Computed values

compound & space group & functional & result \\
\hline
CsSn$_{5}$ & P6/mmm & PBEsol & formation energy -0.14 eV per atom \\
tetragonal SrTiO$_{3}$ & - & r²SCAN & total magnetic moment per atom 0.00 μB/atom \\
TlGeI2Cl & Pc & r2SCAN with spin-orbit coupling & α$_{R}$ (CBM, r2SCAN) 1.22 eV Å; fraction of the CBM spin texture along a single axis (r2SCAN) 99 %; r²SCAN-calculated overall uniaxial share of spin polarisation at the conduction band edge 97 %; valence-band-edge valley splitting calculated with r²SCAN 0.000 meV \\
HgIn$_{4}$P$_{4}$S & R3m & r²SCAN & ε$_{inf}$ 9.49 \\
ThRuSi$_{3}$ & I4mm & PBEsol & average linear CTE at room temperature from full quasi-harmonic PBEsol calculations 7.5 ppm/°C; magnitude ratio of negative to positive mode contributions to the CTE at room temperature (PBEsol) 0.0 % \\
CeCoSi & P-62m & phonons alone in r2SCAN, at 300 K & r2SCAN electron mean free path at room temperature 4.1 nm \\
YHg$_{3}$ & P6$_{3}$/mmc & r²SCAN & total magnetic moment per atom 0.00 μB/atom \\
GdNiB$_{4}$ & Cmmm & r²SCAN & volume per atom 9.8 Å^3/atom \\